First-principles data

[DFT (PBEsol)] VMo4 (#166): density of states within about 0.2 eV of the Fermi level = 0.535 states/eV per atom, shear modulus (Hill average) = 117.5 GPa, Young's modulus (Hill average) = 307.2 GPa, elastic constant C11 = 413.7 GPa, elastic constant C12 = 183.3 GPa, elastic constant C13 = 201.6 GPa
[GFN1-xTB (tight binding)] Si3C (Imm2), -4.5% biaxial strain in the (001) plane: density of states within about 0.2 eV of the Fermi level = 0.278 states/eV per atom, energy relative to the unstrained cell = 47.80 meV/atom, mean in-plane stress, positive in tension = -10.52 GPa
[MS1] ScTiAl4 (#216), using the ScHfAl4 cell parameters: density of states within about 0.2 eV of the Fermi level = 0.483 states/eV per atom
[BEEF-vdW] Y2TiNbGe2 (#115): density of states within about 0.2 eV of the Fermi level = 0.985 states/eV per atom, largest spin moment on one atom = 0.000 μB